DFT results

Compound & Symmetry & Theory & Result & measured \\
\hline
CsCuHgSiS$_{4}$ & I2$_{1}$2$_{1}$2$_{1}$, no. 24 & HSE06 & calculated min. direct gap 3.44 eV; calculated density 3.66 g/cm3; decomposition energy (negative if stable) 14 meV per atom & - \\
4H-SnS2 & P63mc & HSE06+D3 & calculated min. direct gap 2.37 eV; calculated density 4.64 g/cm3 & SnS2 (CdI2 type, P-3m1): smallest direct gap 2.88 eV (single crystal, forbidden direct transitions, optical absorption); SnS2 (hexagonal, P-3m1): density 4.5 g/cm³ \\
Mg$_{11}$Ti$_{3}$O$_{14}$ & R3, no. 146 & HSE06 & calculated min. direct gap 2.05 eV & - \\
Ba$_{3}$SrTe$_{2}$Se$_{2}$ & R$\bar{3}$m, no. 166 & HSE06 & calculated min. direct gap 2.70 eV; bandgap calculated with spin–orbit coupling (SOC) 2.05 eV & - \\
Ba$_{2}$AgP & Fm$\bar{3}$m, no. 225 & HSE06 & calculated min. direct gap 0.90 eV; bandgap calculated with spin–orbit coupling (SOC) 0.60 eV & - \\
Sr$_{2}$ScAlO$_{5}$ & Ima2, no. 46 & HSE06 & calculated min. direct gap 4.91 eV & - \\
MgZn$_{4}$Se$_{5}$ & Imm2, no. 44 & HSEsol & calculated min. direct gap 2.29 eV; calculated density 5.12 g/cm3; decomposition energy (negative if stable) 31 meV per atom & - \\
Ti$_{4}$SnO$_{10}$ & P$\bar{1}$, no. 2 & HSE06 & calculated min. direct gap 3.52 eV; bandgap calculated with spin–orbit coupling (SOC) 3.52 eV; calculated density 4.87 g/cm3; decomposition energy (negative if stable) 43 meV per atom & - \\